Computed values

- Pt3Te3SeS2 (R3): DFT (r2SCAN) (remark: doubtful: it includes the strain energy of another functional's geometry) alloy formation enthalpy from the R3 parent compounds Pt3Se4S2 and Pt3Te4S2 5.573 meV per atom
- Sr2SnRuO6 (I4/m): SevenNet-0 (machine-learned potential) (remark: not the ground state) highest zone-center phonon frequency of the computed cell 707.3 cm⁻¹
- ZnCdSSe (Pmm2), N-for-S substitution, substitution level 1/8: DFT-PBEsol lattice constant a 3.931 Å, unit cell dimension b 4.022 Å, cell length c 5.766 Å, doped-site bond distance d_avg, averaged over the 4 nearest neighbours 2.055 Å, relative change in mean atomic volume -3.059 %
- AlInPAs (11-20) (R3m), film 4.1 angstroms in thickness: DFT (LDA) VBM depth below vacuum 5.7 eV
- GeSnO4 (010) (Cmmm), film 9.8 angstroms in thickness: SevenNet-l3i5 (machine-learned potential) specific surface energy 1.0 J/m^2
- Ga2PAs (Pmn21): GFN1-xTB (tight binding) Debye temperature Θ_D from the average sound velocity 317.8 K
- Zn5SeTe4 (11-20) (R3m), film 4.2 angstroms in thickness: WC computed band-gap energy 2.8 eV
- MnP-type NiSi (001) (Pnma), film 5.5 angstroms in thickness: DFT-PBE specific surface energy 1.8 J/m^2
- Pt2Si (I4/mmm): DFT-PBEsol DOS within ~0.2 eV of E_F 0.248 states/eV per atom, mean magnitude of the group velocity on the Fermi surface 10.52 10⁵ m/s
- PdYGe (110) (F-43m), film 11.4 angstroms in thickness: DFT-PBEsol (remark: doubtful) DOS within ~0.2 eV of E_F 0.604 states/eV per atom
- GaSb: DFT (LDA) V/N 28 Å^3/atom
- CoNiAl2 (I4/mmm), (100) surface, 10.1 Å film: DFT-PBE average nearest-neighbor distance 2.445 Å, height difference between the highest and lowest nuclei in the film 8.379 Å, shortest nearest-neighbor distance 2.393 Å
- Mo6C5 (C2/m): DFT (r2SCAN) DOS within ~0.4 eV of E_F 0.579 states/eV per atom
- Pd2GeSi (100) (P21), film 14.8 angstroms in thickness: DFT-PBEsol vacuum work function 4.6 eV
- orthorhombic NaO4Cl (Cmcm), (001) surface, 7.1 Å film: DFT-PBEsol computed band-gap energy 5.6 eV
- Ge2N2O (Cmc21): SevenNet-0 (machine-learned potential) bulk modulus B_0 71 GPa